We ran r2SCAN on an O atom (bonded to 1 In and 2 Ga; 3.22 Å from the defect) at interstitial H (charge +1; as a hydroxyl; nearest metals Zn at 2.4 Å, In at 2.5 Å, Zn at 2.6 Å, Ga at 3.3 Å and Ga at 3.7 Å) in low-density amorphous structure of InGaZnO₄ at 4.75 grams per cubic centimetre (remark: such values missed their lab check; a learned potential made the glass) and found that its ¹⁷O NMR quadrupolar coupling parameter C_Q is -4.87 MHz and its asymmetry parameter of the nuclear quadrupole interaction is 0.76.

When an O atom (bonded to 1 In and 3 Zn; 3.07 Å from the defect) at an O vacancy (charge 0; the missing O was bonded to 1 In and 2 Ga; nearest metals Ga at 1.5 Å, Ga at 1.6 Å, In at 2.3 Å, Zn at 3.1 Å and Ga at 3.4 Å) in amorphous In-Ga-Zn-O (In:Ga:Zn = 1:1:2) is calculated with LAK on r2SCAN geometries (remark: such values missed their lab check; a learned potential made the glass), the ¹⁷O NMR quadrupolar coupling parameter C_Q is -2.13 MHz.